Calculated properties

compound	symmetry	system	functional	remark	result	observed
MnFeIrAl intermetallic	R3m	platinum-for-iron substitution, 1 in 8	DFT-PBEsol	doubtful	substitution energy -0.59 eV	-
scandium hafnium nitride Sc<sub>2</sub>Hf<sub>2</sub>N<sub>3</sub>	C2/m	-	DFT-PBEsol	-	volume per atom 13.0 A^3/atom	-
iron silicide Fe<sub>5</sub>Si<sub>3</sub>	Im-3m	-	DFT (r2SCAN)	-	total magnetic moment per atom 0.50 Bohr magnetons per atom	Fe5Si3 (D8_8 (Mn5Si3 type), P63/mcm): saturation moment per atom 0.606 μB (0 K)
Sc2CoAs	Amm2	(010) surface, 10.7 Å film	DFT (r2SCAN)	-	DOS within ~0.2 eV of E<sub>F</sub> 0.476 states/eV per atom; spin polarization P close to the Fermi level -39.53 %; largest atomic spin magnetic moment 1.835 μ_B	-
cesium rhodium nickel sulfide Cs<sub>2</sub>Rh<sub>2</sub>NiS<sub>4</sub>	-	(110) film, about 8 Å thick (on the ordered crystal's own axes), with Te for the outermost S	DFT-PBEsol	-	average distance from each atom to its closest neighbor 2.530 angstrom; out-of-plane distance between the outermost atoms 7.319 angstrom; substituent–host NN distance in the slab 2.477 angstrom	-
LaCo<sub>2</sub> intermetallic	P6/mmm	-	AM05	-	total magnetic moment per atom 0.43 Bohr magnetons per atom	-
TiSiSb (100)	P4/nmm	5.4 Å film	vdW-DF-cx	doubtful: it includes the strain energy of another functional's geometry	surface energy σ 1.82 J m-2	-
barium indium arsenide Ba<sub>3</sub>In<sub>2</sub>As<sub>4</sub>	C2/m	lead-for-indium substitution, 1 in 6	DFT-PBEsol	-	DOS within ~0.4 eV of E<sub>F</sub> 0.245 states/eV per atom	-